Computed values

| Compound | Space group | Case | Theory | Remark | Highest-frequency Γ mode without LO–TO splitting [cm⁻¹] |
|---|---|---|---|---|---|
| BiSbV$_2$O$_8$ | P2, No. 3 | (100)-plane biaxial strain: +1.5% | r2SCAN | without LO-TO splitting | 902 |
| TaW$_4$ | R-3m, No. 166 | - | EAM (force field) | without LO-TO splitting | 204 |